First-principles data

When ZrInAl₂ (P4/mmm) is calculated with DFT-r2SCAN, the λ_dip (reflectance) is 610 nm and the dip reflectance is 44 %. We ran DFT-r2SCAN on La₂AgAu (Pm) and found that its mean La Bader volume is 25.1 Å^3, its mean Ag Bader volume is 29.7 Å^3 and its mean Au Bader volume is 32.8 Å^3. When Li₂SrOsCl₈ (P1̄) is calculated with r2SCAN+rVV10 shifted to the HSE06 gap, the calculated excess of the optical onset over the energy gap is 0.10 eV, the photon energy hν at the 10 per micron onset of direct absorption is 2.55 eV, the linear absorption coefficient (direct transitions, 589 nm) is 1.6 per μm and the ideal PCE at 0.5 μm absorber thickness (direct transitions only) is 11.7 %. When Hf₅Zr₃N₂ (Ibam) is calculated with DFT-r2SCAN, the EFG tensor eigenvalue Vzz for N is -0.24 ×10²¹ V/m², the N quadrupolar asymmetry parameter ηQ is 0.17, the unsigned quadrupole coupling constant (QCC) of N is 0.119 MHz and the highest zero-field quadrupole resonance frequency of the N nuclei is 0.094 MHz.